DFT (r2SCAN) predicts that a neutral Sc-site vacancy (VSc) (11-fold site) in Sc6PdSi2 (P31m, trigonal) (27-atom cell, from the pure elements) has a formation energy of 1.84 eV.

DFT (PBEsol) gives Ca on the La site (CaLa) in La2Pt4Ga3Al (P-4m2, tetragonal) (1 in 8) a density of states within about 0.4 eV of the Fermi level of 0.620 states/eV per atom.

r2SCAN-L predicts that neutral B on the Al site (BAl) (site 2 of 3) in Al3BN2P2 (P3m1, trigonal) (32-atom cell, from the pure elements) (remark: doubtful: it includes the strain energy of another functional's geometry) has a formation energy of 3.75 eV.

hybrid DFT (HSE06) predicts that the (001) face of Ag3Al (C2/c, monoclinic) (7.0 Å film) (remark: doubtful) has a work function of 4.59 eV.

DFT (PBEsol) gives the (010) surface of TaWMo2 (Immm) (11.2 Å film) a computed band gap of 0.00 eV.

DFT (LDA) predicts that Sc on the Ca site (ScCa) in Ca4AlSn3 (C2/c, monoclinic) (1 in 16) (remark: doubtful: it includes the strain energy of another functional's geometry) has a substitution energy of 0.53 eV.

DFT (PBEsol) gives the (100) surface of ScPd7Ge2 (I4/mmm) (6.0 Å film) a work function of 4.62 eV.

DFT (r2SCAN) predicts that the (010) surface of Ni3Si4 (C2/m) (7.2 Å film) has a mean distance to the nearest neighbour of 2.282 Å, a distance between the film's outermost nuclei of 5.441 Å and a shortest distance between two atoms of 2.272 Å.

BLYP predicts that a neutral Mg vacancy (next to 2 Hf and 10 Mg) in CaMg14Hf (P-6m2) (32-atom cell, from the pure elements) (remark: doubtful: it includes the strain energy of another functional's geometry) has a formation energy of 1.07 eV.

DFT (PBEsol) predicts that the (100) face of NiIn3 (P42/mnm, tetragonal) (10.1 Å film) has a density of states within about 0.2 eV of the Fermi level of 0.563 states/eV per atom.

DFT (r2SCAN) gives ordered Sn0.25Si0.75 (P1, triclinic) a lattice constant a of 4.038 Å, a lattice constant b of 6.989 Å and a lattice constant c of 7.027 Å.

r2SCAN+D3(BJ) predicts that ZrTi2Sn2S10 (C2/m, monoclinic) has a lattice constant a of 13.18 Å, a lattice constant b of 3.566 Å, a lattice constant c of 13.88 Å, a density of 3.796 g/cm³, a mean distance to the nearest neighbour of 2.461 Å and a β of the conventional cell of 92.15 °.

N12-SX predicts that the (100) face of PoGa2Se4 (I4/m, tetragonal) (11.3 Å film) has an ionization energy of 6.04 eV.

PBEsol+SOC predicts that CsFe2SbP (Cmcm, orthorhombic) has a magnetic moment of 0.24 μB per atom.

hybrid DFT (HSE06) predicts that As on the Se site (AsSe) in ordered CdSe0.125Te0.875 (P3m1, trigonal) (1 in 4) has a computed widest gap near the Fermi level of 1.374 eV and a computed gap between filled and empty levels of 0.000 eV.

DFT (r2SCAN) predicts that the (101) surface of Ta4CoP (P4/mcc) (5.7 Å film) has a density of states within about 0.2 eV of the Fermi level of 0.794 states/eV per atom.

DFT (r2SCAN) predicts that Sr3Ni4Sb4 (I-42m, tetragonal) has a density of states within about 0.4 eV of the Fermi level of 0.620 states/eV per atom.

hybrid DFT (HSE06) predicts that Cu2TlInS4 (I-4) (remark: doubtful) has a computed widest gap near the Fermi level of 0.547 eV.

BEEF-vdW gives CaZrAs2O8 (C2/m) (remark: doubtful) a hole mass (harmonic mean over directions) of 2.627 m_e.

DFT (PBEsol) gives BaHfV2O8 (P-3m1, trigonal) a bulk modulus of 71 GPa.

HISS predicts that the (100) surface of Ti5In2Sn (I4/mmm) (10.3 Å film) (remark: doubtful: it includes the strain energy of another functional's geometry) has a surface energy of 1.72 J/m².

PET-MAD-S 1.6 (machine-learned potential) gives ordered Mg0.5Hg0.5Te (P3m1, trigonal) (remark: without LO-TO splitting) a highest zone-center phonon of 248 cm⁻¹.

rev-vdW-DF2 predicts that Cr2AlInSe6 (Cm, monoclinic) has a magnetic moment of 0.60 μB per atom.

DFT (r2SCAN) gives a neutral As-site vacancy (VAs) (site 2 of 7) in Ga5Al3As7Sb (Pm, monoclinic) (32-atom cell) a mean outward shift of the defect site's first shell of neighbours of -0.165 Å and a largest shift of a host atom of 0.612 Å.

DFT (r2SCAN) gives CrCoGe (Cmcm, orthorhombic) a density of states within about 0.4 eV of the Fermi level of 0.566 states/eV per atom, a spin polarisation near the Fermi level of 25.06 % and a largest spin moment on one atom of 2.948 μB.

mTASK gives a (110) film of HfPd2In (about 10 Å thick) (remark: doubtful) a work function of 3.72 eV.

DFT (r2SCAN) predicts that Cl on the O site (ClO) (next to 2 B) in okayamalite (Ca2B2SiO7) (1 in 28) has a lattice constant a of 7.232 Å, a lattice constant c of 4.896 Å, a mean distance from the doped site to its 2 nearest neighbours of 2.057 Å and a change in volume per atom of 5.559 %.

DFT (r2SCAN) predicts that Pt on the Au site (PtAu) (site 3 of 4) in Pd3Au7 (C2/m, monoclinic) (2.86% Pt) has a density of states within about 0.4 eV of the Fermi level of 0.385 states/eV per atom.

PET-MAD-S 1.6 (machine-learned potential) gives Ta2VN3 (R32) a formation energy of -1.37 eV per atom.

HSE03 gives the (101) face of BaSc4Al5 (P4/mmm, tetragonal) (13.6 Å film) a density of states within about 0.2 eV of the Fermi level of 0.526 states/eV per atom.

WC predicts that Cd on the Al site (CdAl) in Fe3GaAl (R-3m, rhombohedral) (25% Cd) has a density of states within about 0.4 eV of the Fermi level of 0.757 states/eV per atom, a spin polarisation near the Fermi level of -37.32 %, a net spin moment of the cell of 22.94 μB and a largest spin moment on one atom of 2.057 μB.

PET-MAD-S 1.6+D3(BJ) (machine-learned potential) gives a sheet of In4Se3S (Pm) (1 layer) a formation energy of -0.63 eV per atom.